Calculated properties

crystal; symmetry; method; VB1–VB2 splitting in the spin channel of the VBM [eV]; separation of the valence-band edges of the two spin channels [eV]
orthorhombic HgPaCl₄; Imma; r2SCAN+rVV10; 0.00; 0.43